Simulation summary

[r2SCAN-D4//ωB97X-D3(BJ)] gaseous Ni(MeCp)(allyl), name: (allyl)(methylcyclopentadienyl)nickel (remark: not checked against measurements; this method's vertical and adiabatic electronic energies are in an impossible order, so at least one is poor): adiabatic ionization energy (AIE) including structural rearrangement of the cation = 7.17 eV